First-principles data

When a C adatom on Fe(100) is calculated with RPBE, the d(ad–Fe), shortest, most stable site is 1.95 angstrom, the adsorption height at the most stable site, measured from the clean surface's topmost atom is 0.44 angstrom, the Bader charge at the lowest-energy site is -1.16 e and the abs(ms) of the adatom from Hirshfeld partitioning, lowest-energy adsorption site is 0.16 μ_B.